DFT results

orthorhombic Pca2₁ ZrO$_{2}$, (111)-oriented film, +1% biaxial strain / r²SCAN+rVV10 / mean Born effective charge of Zr 5.38 e / mean Born effective charge of O -2.69 e